ωB97M-V//ωB97X-D3(BJ) predicts that the gas-phase dissociative electron attachment e⁻ + ZnCl(NEt2) → ZnCl + NEt2⁻ (remark: not checked against measurements) has a thermochemical threshold at 0 K of 2.30 eV.
r2SCAN+rVV10 on rev-vdW-DF2 geometries gives an ordered monolayer of the carboxylic acid C12H25NO2 (R-COOH → RCOO* + ½ H2, R = 11-aminoundecyl) on unmodified copper (111) (5.21 molecules/nm², 2 per cell) (remark: this kind of calculation missed its lab check; such changes were mostly too negative) a coating-induced work function change of -0.73 eV.
HSE06 on r2SCAN geometries gives an O atom (bonded to 4 In; 3.38 Å from the defect) at an O vacancy holding two H (charge +2; as one H on metal and a hydroxyl; the missing O was bonded to 4 In; nearest metals In at 2.0 Å, In at 2.3 Å, In at 2.4 Å, In at 3.0 Å and In at 3.7 Å) in am-In2O3 (remark: such values missed their lab check; a learned potential made the glass) a ¹⁷O C_Q of 2.25 MHz.
transition-state theory with Eckart tunneling on ωB97M-V//ωB97X-D3(BJ) predicts that the gas-phase abstraction Pt(acac)2 + OH → Pt(CH3C(O)CHC(CH2)O)(acac) + H2O (acac: acetylacetonate) (remark: not checked against measurements) has a log10 per-collision reaction probability (HPL, 100 °C) of -3.4, a log10 per-collision reaction probability (HPL, 200 °C) of -3.4, a log10 per-collision reaction probability (HPL, 300 °C) of -3.4 and a log10 per-collision reaction probability (HPL, 400 °C) of -3.4.
harmonic transition-state theory on optB88-vdW//rev-vdW-DF2 gives the surface step CH3CH(CH3)NC* + O* → CH3CH(CH2)NC* + OH* on the (111) face of nickel (remark: the same calculation in rev-vdW-DF2 missed its lab check on barriers) a log₁₀(k1/s⁻¹), forward step, per site with θ = 1 for each adsorbed reactant, T = 200 °C of -3.6, a log₁₀(k1/s⁻¹), forward step, per site with θ = 1 for each adsorbed reactant, T = 300 °C of -0.8, a log₁₀(k1/s⁻¹), forward step, per site with θ = 1 for each adsorbed reactant, T = 400 °C of 1.1 and a log10 of the site-normalized backward rate constant in s⁻¹ at unit coverages, 300 °C of 4.9.
RPBE predicts that the Al adatom on Al/Cu-terminated D513 Cu2Al3(11-20) (ideal, unreconstructed surface) (remark: not checked against measurements; this ideal face wouldn't be stable in equilibrium) has an E_f,eff (300 °C, stoichiometric bulk reference) of -0.11 eV.
ωB97M-V//r2SCAN+rVV10 gives the reaction Mg* + 2 Cl* + 2 CH3CN(g) → Mg vacancy + MgCl2(CH3CN)2(g) at a top Mg atom (originally bonded to 5 Cl) on MgCl2 surface with (10-14) orientation (in-plane supercell area: 1.56 nm2) (remark: not checked against measurements) an overall reaction energy, normalised to the number of atoms removed of 1.52 eV.
CCSD(T)//ωB97X-D3(BJ) gives the gas-phase dissociative ionization e⁻ + Ti(NEt2) → Ti + NEt2⁺ (rearranged) + 2 e⁻ (remark: not checked against measurements; a ground state's spin is unsure) a thermochemical threshold at 0 K of 7.97 eV.